Calculated properties

orthorhombic Ga2Zr [Cmmm], at the r2SCAN equilibrium geometry, lattice constants ordered a < c < b
functional: r2SCAN + spin-orbit coupling
average Fermi velocity: 6.54 ×10⁵ m/s